[DFT (PBEsol)] NiAl in R-3m, (10-10) surface, 5.5 Å film: mean distance to the nearest neighbour = 2.391 Å, distance between the film's outermost nuclei = 4.738 Å, shortest distance between two atoms = 2.340 Å
[DFT (PBEsol)] GdY2N3 in P-3m1, (11-20) surface, 3.4 Å film: mean distance to the nearest neighbour = 2.151 Å, distance between the film's outermost nuclei = 1.582 Å, shortest distance between two atoms = 2.149 Å
[DFT (PBEsol)] InScN2, thin film exposing the (110) face, ~9 Å slab cut parallel to {100} of the cubic parent structure, with Y occupying the outermost Sc sites: mean distance to the nearest neighbour = 2.252 Å, height between the outermost atoms = 7.094 Å, distance from a replaced site to the nearest atom of the rest of the film = 2.283 Å
[rev-vdW-DF2] SnGeSe2 in Pmc2_1, orthorhombic, free-standing 2D crystal, N = 2 layers: mean distance to the nearest neighbour = 2.634 Å, height between the outermost atoms = 8.454 Å, mean spacing of the layers = 5.611 Å
[DFT-LDA] (010) BiSb3S2Te4 surface in Cm, monoclinic, film 8.3 angstroms in thickness: mean distance to the nearest neighbour = 2.667 Å, distance between the film's outermost nuclei = 11.29 Å, shortest distance between two atoms = 2.439 Å
[DFT-LDA] (100) Fe2Cr3 surface in C2/m, monoclinic, film 5.7 angstroms in thickness: mean distance to the nearest neighbour = 2.237 Å, distance between the film's outermost nuclei = 4.213 Å, shortest distance between two atoms = 2.199 Å
[r2SCAN meta-GGA] demicheleite-(I) (BiSI), (010)-oriented surface, film 4.2 angstroms in thickness: mean distance to the nearest neighbour = 2.730 Å, distance between the film's outermost nuclei = 3.370 Å, shortest distance between two atoms = 2.528 Å
[r2SCAN meta-GGA] (110) c-BN surface, film 7.6 angstroms in thickness: mean distance to the nearest neighbour = 1.510 Å, distance between the film's outermost nuclei = 6.375 Å, shortest distance between two atoms = 1.453 Å
[PBE+D3(BJ)] WSSe in Pm, monoclinic, free-standing 2D crystal, N = 4 layers: mean distance to the nearest neighbour = 2.450 Å, height between the outermost atoms = 22.22 Å, mean spacing of the layers = 6.306 Å
[DFT (PBE)] (10-11) ilmenite-type NbNaO3 surface, film 17.9 angstroms in thickness: mean distance to the nearest neighbour = 1.980 Å, distance between the film's outermost nuclei = 17.38 Å, shortest distance between two atoms = 1.774 Å
[DFT (PBEsol)] (100) TaScB2 surface in Pmn2_1, orthorhombic, film 4.7 angstroms in thickness: mean distance to the nearest neighbour = 2.051 Å, distance between the film's outermost nuclei = 3.507 Å, shortest distance between two atoms = 1.739 Å
[DFT (PBE)] (010) TiSi surface in Cmmm, orthorhombic, film 10.5 angstroms in thickness: mean distance to the nearest neighbour = 2.634 Å, distance between the film's outermost nuclei = 8.568 Å, shortest distance between two atoms = 2.633 Å
[DFT (PBEsol)] rutile SnO2 in P42/mnm, (001) surface, 8.0 Å film: mean distance to the nearest neighbour = 2.008 Å, distance between the film's outermost nuclei = 6.658 Å, shortest distance between two atoms = 1.968 Å
[DFT (PBEsol)] (11-20) ZnCdS2 surface in R3m, rhombohedral, film 3.9 angstroms in thickness: mean distance to the nearest neighbour = 2.319 Å, distance between the film's outermost nuclei = 2.644 Å, shortest distance between two atoms = 2.238 Å
[PBE+D3(BJ)] HfSSe in P-3m1, sheet, 1 layer: mean distance to the nearest neighbour = 2.588 Å, height between the outermost atoms = 3.035 Å, lattice constant a = 3.676 Å
[DFT (PBEsol)] MoC in F-43m, (110) surface, 6.6 Å film: mean distance to the nearest neighbour = 1.954 Å, distance between the film's outermost nuclei = 5.157 Å, shortest distance between two atoms = 1.911 Å
[DFT (PBEsol)] (110) AlCoMnSi surface in F-43m, cubic, film 5.9 angstroms in thickness (remark: doubtful): mean distance to the nearest neighbour = 2.379 Å, distance between the film's outermost nuclei = 4.427 Å, shortest distance between two atoms = 2.336 Å
[DFT (PBEsol)] La2ScInO6 in P21/c, (010) surface, 5.9 Å film: mean distance to the nearest neighbour = 2.098 Å, distance between the film's outermost nuclei = 4.758 Å, shortest distance between two atoms = 1.988 Å
[DFT (PBEsol)] rhombohedral Sb in R-3m, (0001) surface, 7.4 Å film: mean distance to the nearest neighbour = 2.921 Å, distance between the film's outermost nuclei = 5.225 Å, shortest distance between two atoms = 2.921 Å
[PBE+D3(BJ)] AgSiF6 in P-1, triclinic, free-standing 2D crystal, 1-layer-thick film: mean distance to the nearest neighbour = 1.763 Å, height between the outermost atoms = 2.491 Å, lattice constant a = 4.690 Å, lattice constant b = 5.164 Å
[PBE+D3(BJ)] W2SeTe3 in Pm, monoclinic, free-standing 2D crystal, N = 2 layers: mean distance to the nearest neighbour = 2.672 Å, height between the outermost atoms = 10.98 Å, mean spacing of the layers = 6.929 Å
[DFT (PBEsol)] (11-20) SnPbSTe surface in R3m, rhombohedral, film 8.6 angstroms in thickness: mean distance to the nearest neighbour = 2.744 Å, distance between the film's outermost nuclei = 6.627 Å, shortest distance between two atoms = 2.625 Å
[DFT (PBE)] InGaAsSb in P3m1, (11-20) surface, 4.4 Å film: mean distance to the nearest neighbour = 2.540 Å, distance between the film's outermost nuclei = 2.790 Å, shortest distance between two atoms = 2.454 Å
[DFT (PBE)] (100) AlB2N3 surface in Imm2, orthorhombic, film 6.8 angstroms in thickness: mean distance to the nearest neighbour = 1.582 Å, distance between the film's outermost nuclei = 5.586 Å, shortest distance between two atoms = 1.463 Å